First-principles data

DFT (r2SCAN) run on CdMg4S2Se3 in Imm2 finished: m_e* = 0.23 mₑ
HISS+SOC run on Be2Si2BiSb3 in No. 5 finished: m_e* = 0.35 mₑ
DFT (r2SCAN) run on Al4PAs2Sb in I-4 finished: m_e* = 0.29 mₑ
DFT (PBEsol) run on InGa5P6 in No. 157 finished: m_e* = 0.16 mₑ